crystal	case	theory	remark	result
α-cristobalite SiO2(101) surface with 4.9 single silanol groups per nm²	band of the Si-O stretch of OH bonded to Si (mixed with the motion of the slab's own bonds; 2 modes per cell) at the reacting site before the step O-SiH2I* + H2O → O-SiH2(OH)* + HI (earlier: SiH2I2 binds at O-H and loses I as HI), 1.6 nm² supercell	r²SCAN+rVV10	such values missed their lab check in r2SCAN+rVV10	intensity-weighted mean harmonic frequency 947 cm^-1; harmonic freq. (deuterated, H → D) 924 cm^-1
InGaZnO4 (amorphous, surface OH: 6.9 nm⁻²)	band of the O-H stretch of OH bonded to Ga (one mode per cell) at the reacting site before the step O-H* + AlMe3 → O-AlMe2* + CH4, 1.2 nm² supercell	r²SCAN+rVV10	such values missed their lab check in r2SCAN+rVV10; one small patch, and a learned potential made the glass	ν̃_harm 3814 cm^-1; anharmonicity-corrected wavenumber (Morse model) 3628 cm^-1; harmonic freq. (deuterated, H → D) 2776 cm^-1